When the hydroxylated, reconstructed SrO-terminated (001) surface of tetragonal SrTiO3, with OH bridging two Sr and lattice OH, after replacing 5.0 OH per nm² by Cl (1.21 nm² cell) is calculated with r²SCAN+rVV10 (remark: a rebuilt layer, which a real surface needn't reach; from a provisional projection), the mean Cl-Sr ICOHP (added Cl bonded to 2 Sr) is -1.18 eV and the mean Cl-Sr bond order ICOBI (added Cl bonded to 2 Sr) is 0.17.